Computed values

* ordered Ba0.5Sr0.5O (P4/mmm), p-type conduction: HSE06 + SOC Seebeck coefficient at 600 K (doping 1e+18 per cm³) 684 μV/K, Seebeck coefficient at 600 K (doping 1e+19 per cm³) 486 μV/K, Seebeck coefficient at 600 K (doping 1e+20 per cm³) 294 μV/K, Seebeck coefficient at 600 K (doping 1e+21 per cm³) 137 μV/K